At the DFT-r2SCAN level, Na₂Rh₂ZrO₆ (sodium rhodium zirconium oxide) (No. 12) shows a volume per atom of 12 Å³/atom. According to DFT-r2SCAN, Mg₅Nb₃N₈ (magnesium niobium nitride) (No. 166) has a volume per atom of 10 Å³/atom. At the r2SCAN+U level, K₂RaMnV₂O₈ (No. 164) shows a volume per atom of 15 Å³/atom. According to DFT-r2SCAN, K₃TmSc₂S₆ (potassium thulium scandium sulfide) (No. 12) has a volume per atom of 24 Å³/atom. According to r2SCAN+rVV10, Fr₃KH₄ (francium potassium hydride) (No. 65) has a volume per atom of 30 Å³/atom. According to DFT-r2SCAN, intermetallic ScAuZn (No. 187) has a volume per atom of 18 Å³/atom. At the DFT-r2SCAN level, Ba₃AlGe₃ (barium aluminum germanide) (No. 44) shows a volume per atom of 31 Å³/atom. At the DFT-r2SCAN level, intermetallic Ca₂MgGa₇ (No. 115) shows a volume per atom of 20 Å³/atom. At the r2SCAN+rVV10 level, intermetallic BaYBi (No. 139) shows a volume per atom of 37 Å³/atom. At the r2SCAN+rVV10 level, RbLiNpSe₃ (rubidium lithium neptunium selenide) (No. 63) shows a volume per atom of 28 Å³/atom. At the DFT-r2SCAN level, intermetallic Ca₃Ag₂In (No. 65) shows a volume per atom of 26 Å³/atom. At the DFT-r2SCAN level, intermetallic Zr₆NbRh₅ (No. 71) shows a volume per atom of 18 Å³/atom. At the DFT-r2SCAN level, intermetallic La₈Ni₂Ru (No. 12) shows a volume per atom of 32 Å³/atom. According to DFT-r2SCAN, V₁₂CuGe₃ (vanadium copper germanide) (No. 47) has a volume per atom of 13 Å³/atom. According to DFT-r2SCAN, La5In (P-62m) has a volume per atom of 34 Å³/atom. At the r2SCAN+rVV10 level, Cs₂MnSe₃ (cesium manganese selenide) (No. 63) shows a volume per atom of 33 Å³/atom. At the DFT-r2SCAN level, intermetallic Ca₂Zn₃Ga₂ (No. 12) shows a volume per atom of 20 Å³/atom. According to DFT-r2SCAN, intermetallic Zr₂Ir₅Ga (No. 55) has a volume per atom of 16 Å³/atom. At the r2SCAN+U level, CoMn₄O₈ (cobalt manganese oxide) (No. 12) shows a volume per atom of 11 Å³/atom. At the r2SCAN+rVV10 level, Zn₂(O₂)F₄ (No. 8) shows a volume per atom of 13 Å³/atom. At the DFT-r2SCAN level, UPu₂S₄ (uranium plutonium sulfide) (No. 55) shows a volume per atom of 25 Å³/atom. According to r2SCAN+U, La₃LuCu₂O₈ (lanthanum lutetium copper oxide) (No. 99) has a volume per atom of 14 Å³/atom. According to DFT-r2SCAN, Cu₂ZnSi (copper zinc silicide) (No. 160) has a volume per atom of 12 Å³/atom. At the DFT-r2SCAN level, intermetallic ZrNbPd₁₄ (No. 123) shows a volume per atom of 15 Å³/atom. At the DFT-r2SCAN level, intermetallic MgPd₂Al₂ (No. 164) shows a volume per atom of 17 Å³/atom. At the r2SCAN+rVV10 level, C₁₄H₁₅BrO₄S (No. 2) shows a volume per atom of 10 Å³/atom. At the r2SCAN+rVV10 level, CsAgCu₂I₄ (cesium silver copper iodide) (No. 23) shows a volume per atom of 37 Å³/atom. At the r2SCAN+rVV10 level, La₆GeSi₂Br₃ (No. 12) shows a volume per atom of 30 Å³/atom. At the DFT-r2SCAN level, Na₂PuTiSe₄ (sodium plutonium titanium selenide) (No. 10) shows a volume per atom of 24 Å³/atom. At the r2SCAN+rVV10 level, InSnSb (indium tin antimonide) (No. 186) shows a volume per atom of 29 Å³/atom. According to DFT-r2SCAN, Ag4S2F (Cmcm) has a volume per atom of 18 Å³/atom. At the DFT-r2SCAN level, ScAuZn3 (Imm2) shows a volume per atom of 16 Å³/atom.